Calculated properties

formula & space group & case & theory & remark & result \\
\hline
saddle point of the gas-phase TiI4 + HN(CH3)2 → Ti(N(CH3)2)I3 + HI protolysis step & - & reaction path with spin multiplicity 1 & ωB97X-D3(BJ) & - & length of the Ti-I bond being cleaved 4.11 angstrom; Mayer bond index of the breaking Ti···I bond 0.11; length of the H-N bond being cleaved 1.32 angstrom; Mayer bond index of the breaking H···N bond 0.31; length of the forming Ti–N bond 1.92 angstrom; Mayer's bond order for the nascent titanium-nitrogen bond 0.94 \\
Ta & #229 & unsupported Ø 1.06 nm nanowire with [100] axial orientation, made, 16 atoms per unit cell, T = 300 K, transport along the wire axis & PBEsol + non-self-consistent spin-orbit coupling on rescaled r2SCAN geometries & not checked against measurements; run without spin, though it may be magnetic & conductance in the ballistic limit 12.6 G₀; Sharvin conductance per unit cross section GSh/A 1.13 ×10¹⁵ S/m²; ballistic conductance per unit area normalised by its bulk value 0.605; relative conductivity σ/σ_bulk (constant-τ approximation, same τ for both) 0.414 \\
bare CoSi2(111), ending in a Si-Co-Si trilayer & - & surface Co atom (bonded to 7 Si, and to 2 C of the adsorbate; 0.6 Å below the adsorbate-free surface's top heavy atom) beside intact adsorbed C2H2, coverage 0.91 per nm² & r2SCAN on r2SCAN+rVV10 geometries & - & Q_Bader of Co (ground state) -0.75 e; net Bader charge of the core-ionized cobalt atom, core-hole charge included -0.55 e \\
HfO2(-111) (monoclinic, hydroxylated, terminal OH 2.3/nm², bridging OH 2.3/nm²) & - & band of the Si-O stretch of O bonded to two Hf and Si (mixed with the skeletal bend at Si bonded to three C and O; one mode per cell) at the reacting site after the step O-H* + SiMe3(NMe2) → O-SiMe3* + HNMe2, slab model with a cell area of 1.3 nm² & rev-vdW-DF2 & such values missed their lab check in r2SCAN+rVV10; the product may have lower forms & harmonic normal-mode frequency 870 1/cm \\
monoclinic (P21/c) HfO2 with Y on 6.25% of the cation sites and compensating vacancies on 1.56% of the O sites & - & stress-free, one quasi-random Hf30Y2O63 cell & r2SCAN+rVV10 & - & mean static k value at fixed strain 17.1; lowest principal low-frequency permittivity at constant strain, electronic plus ionic 14.3; middle principal static relative permittivity at fixed strain 17.9; largest principal static dielectric constant at fixed strain 19.2 \\
gas-phase dissociative ionization e⁻ + AlMe2(OiPr) → AlMe2 + OiPr⁺ (rearranged) + 2 e⁻ & - & - & r2SCAN-D4//ωB97X-D3(BJ) & not checked against measurements & thermochemical threshold Eth(0 K) 10.49 eV \\
Ni2Si & #62 & oxygen atoms inserted at random interstitial positions, defect-to-lattice-site ratio 6.2:100 & LDA on PBEsol geometries & - & DOS at EF 0.40 states/(eV atom) \\
a-In–Ga–Zn–O with cation ratio In:Ga:Zn = 2:1:1 & - & O atom (neighbours Zn at 2.06 Å (which has 4 O), In at 2.11 Å (5 O), In at 2.12 Å (5 O), In at 2.40 Å (6 O); 3.09 Å from the defect) at an O vacancy (charge +1; the missing O was bonded to 3 In and 1 Zn; nearest metals In at 2.1 Å, Zn at 2.2 Å, In at 2.3 Å, In at 2.5 Å and Ga at 3.3 Å) & HSE06 on r2SCAN geometries & not checked against measurements; a learned potential made the glass; it may ionize in a larger cell; this form is never the stable one in HSE06 & A_iso(¹⁷O) -62.1 MHz; smallest-magnitude principal value of the ¹⁷O hyperfine tensor -54.5 MHz; intermediate-magnitude principal value of the ¹⁷O hyperfine tensor -54.8 MHz; ¹⁷O hyperfine tensor eigenvalue of greatest magnitude -76.8 MHz \\
β-Si3N4 & - & interstitial H atom, q = -1, defect density 1×10²⁰ cm⁻³, without phonon-carrier scattering, orientational average & PBEsol (partly with r2SCAN force constants) + T-matrix and Boltzmann transport & the same calculation in r2SCAN missed its lab check on dopants that give free carriers; the defect's scattering is probably a little low; this method makes the pure crystal's conductivity far too high & kL (T = 300 K, boundary scattering length 20 nm) 19.3 W m-1 K-1; kL (T = 300 K, boundary scattering length 100 nm) 41.5 W m-1 K-1; kL (T = 300 K, boundary scattering length 1000 nm) 78.5 W m-1 K-1 \\
bare C54-TiSi2(001) & - & reaction HfCl4 → HfCl3* + Cl* at a full inhibitor layer of butanal (bound by butanal → C4H7O* + H*; 3.8 per nm²), less one molecule per cell,, 1.57 nm² cell, gas at 10 Pa & transition-state theory on r2SCAN+rVV10 & not checked against measurements; other bonds change too; the inhibitors move aside, over an unknown barrier; the slab has a lower form; with estimated vibrations & log kb (base 10, backward reaction, s⁻¹) at 250 °C 12.3; base-10 logarithm of the per-site forward rate in s⁻¹ at 250 °C, assuming no reverse reaction 4.1 \\
4-layer stack of H-MoTe2 in AbA BcB CbC AcA stacking & - & anion positions in capital letters, lowest atomic plane first & optB86b-vdW & not checked against measurements & van der Waals gap between the facing atomic planes of layers 1 and 2 from the bottom 3.448 angstrom; van der Waals gap between the facing atomic planes of layers 2 and 3 from the bottom 3.408 angstrom; van der Waals gap between the facing atomic planes of layers 3 and 4 from the bottom 3.448 angstrom \\
reaction [Ti(H3SiO4)(OH)3(H2O)2] ⇌ [TiO(H3SiO4)(OH)2]⁻ + 2 H2O + H⁺ in aqueous solution & - & ligand, in any protonation state: silicate & LC-ωPBE-D3(BJ)/SMD//B3LYP-D4 with no outer waters and a literature proton hydration energy & the same calculation in ωB97M-V/SMD missed its lab check; the method's mean absolute error on like measurements is 4.1 log units & dissociation constant (pKa, 25 °C) 3.2 \\
fluorinated monoclinic ZrO2(-111) surface at a F coverage of 18.0 nm⁻² & - & top Zr atom (originally bonded to already come out onto the surface, 6.4 Å from its site, and has 6 F) carrying 2 C2H5 (the surface has 2 F fewer), on a reconstructed surface, cell area 1.33 nm² & r2SCAN+rVV10 & the surface has many rebuilt forms, and lower ones may exist; the surface is metastable, as it has a lower form & atoms-in-molecules (AIM) Bader charge of Zr 2.44 e; Q_Bader(ligands, total) -0.82 e; outward shift of the Zr atom -1.25 angstrom; minimum bond length of the Zr atom to the surface 2.10 angstrom; number of surface atoms still bonded to the Zr atom 5 \\
4H-SiC & - & Ni replacing Si, 4H, Si(h) site, charge state -1, 3 unpaired electrons, free-carrier scattering neglected, defect concentration 1×10²⁰ cm⁻³ & HSE06 (partly with r2SCAN force constants) + T-matrix and Boltzmann transport & the same calculation in r2SCAN missed its lab check on dopants that give free carriers; leaves out scattering by the defect's spin or reorientation; from a small supercell, whose images affect the defect strongly & mean phonon-defect scattering rate at 2 THz (mass perturbation only) 0.093 ns⁻¹; mean phonon-defect scattering rate at 3 THz (mass perturbation only) 0.55 ns⁻¹; mean phonon-defect scattering rate at 4 THz (mass perturbation only) 2.2 ns⁻¹; mean phonon-defect scattering rate at 6 THz (mass perturbation only) 29 ns⁻¹; mean phonon-defect scattering rate at 8 THz (mass perturbation only) 110 ns⁻¹; mean phonon-defect scattering rate at 12 THz (mass perturbation only) 48 ns⁻¹ \\
gaseous AlHMe & - & name: hydrido(methyl)aluminium & ωB97M-V//ωB97X-D3(BJ) & - & energy of the relaxed cation relative to the cation at the neutral geometry -0.86 eV; E(anion, optimized) − E(anion, neutral geometry) -0.30 eV \\
gaseous BH2(CF3) & - & name: (trifluoromethyl)borane & B2GP-PLYP-D3(BJ)//ωB97X-D3(BJ) & - & IP_vert 13.00 eV; adiabatic ionization energy 11.57 eV \\
clean NiSi(010) slab (Miller indices referred to the Pnma cell with b shortest) & - & surface Si atom (bonded to 4 Ni and Si, and to Cl and Ta of the adsorbate; level with the adsorbate-free surface's top heavy atom) beside intact adsorbed TaCl5, adsorbed at an areal density of 0.89/nm² & RPBE ΔSCF on r2SCAN+rVV10 geometries & its lab check passed, but had no case like this; the thin slab distorts; the surface is metastable, as it has a lower form; at best metastable, as a reacted form is lower & Si 2p3/2 binding energy (referenced to the Fermi level, calibrated to one measured line) 100.28 eV; XPS chemical shift of Si 2p3/2 from the substrate component 0.60 eV \\
gas-phase reaction AlH(CH3)Cl → AlH(CH3) + Cl & - & - & a collision-limit estimate on PBE0-D3(BJ) with Lindemann falloff & not checked against measurements & log10 of the upper-bound rate coefficient in s⁻¹ (300 °C, 100 Pa N2 buffer gas) -28.7 \\
Ag & #225 & freestanding (111) thin film (t = 0.71 nm), 3-layer slab & DFT-r2SCAN & - & DOS at EF 0.280 states/(eV atom) \\
dissociative electron capture by gaseous HfH3Cl to give HfH3 + Cl⁻ & - & - & B2GP-PLYP-D3(BJ)//ωB97X-D3(BJ) & not checked against measurements & thermochemical threshold Eth(0 K) 2.13 eV \\
low-density amorphous InGaZnO4 (4.75 g/cm³) & - & O atom (bonded to 2 In and 1 Ga; 3.81 Å from the defect) at an O vacancy holding one H (charge +1; as H on metal; the missing O was bonded to 1 Ga and 2 Zn; nearest metals Ga at 1.8 Å, Zn at 2.1 Å, Zn at 2.8 Å, In at 3.1 Å and Ga at 3.7 Å) & DFT-r2SCAN & such values missed their lab check; a learned potential made the glass; the sign means little, as η is near 1 & C_Q(¹⁷O) -4.16 MHz; EFG tensor asymmetry 0.90 \\
5-atom antimony nucleus on clean TiN(111) (Ti-terminated) & - & no reaction with the surface & DFT-PBEsol & the same calculation in r2SCAN+rVV10 missed its lab check; includes a change of the slab's own moment; a larger cell may hold a lower, longer shape; the slab's magnetism may be an artefact; the heaped form may be barely stable, or a saddle & energy of the heaped or upright form less the flat-lying form 5.00 eV \\
clean tungsten (110) surface & - & reaction [C5H7O2]* + HfCp(NMe2)3 → NMe2* + [C5H7O2]Hf(C5H5)(NMe2)2* (HfCp(NMe2)3 = (cyclopentadienyl)tris(dimethylamido)hafnium) at a full inhibitor layer of acetylacetone (enol) (bound by Hacac → C5H7O2* + ½ H2; 2.7 per nm²), 1.48 nm² periodic slab model & rev-vdW-DF2//r2SCAN+rVV10 & not checked against measurements; from a constrained structure, not a true saddle & ETS relative to the separated reactants 4.07 eV; reaction barrier from the adsorbed state 4.75 eV \\
Si(100)-(2×1), with one H on each dimer atom & - & reaction Si-H* + Mo(cht)(CO)3 → Si-Mo(CO)3(cht·H)* (Mo(cht)(CO)3 = tricarbonyl(cycloheptatriene)molybdenum), 1.18 nm² cell, gas at 10 Pa & transition-state theory on rev-vdW-DF2//r2SCAN+rVV10 & this method missed its lab check on sticking probabilities & kB T² d ln k/dT for the reaction from the adsorbed state at 250 °C 0.98 eV; log10 of the surface reaction rate constant relative to the adsorbed state, k in s⁻¹, T = 250 °C 3.4; log kb (base 10, backward reaction, s⁻¹) at 250 °C 7.6; base-10 logarithm of the per-site forward rate in s⁻¹ at 250 °C, assuming no reverse reaction -6.3 \\